Computed values

Compound	Space group	Theory	Average nearest-neighbor distance around Sr (CN = 5) [Å]
Zn$_2$Ca$_2$Sr$_3$Ba$_5$	Imm2	DFT (r2SCAN)	3.947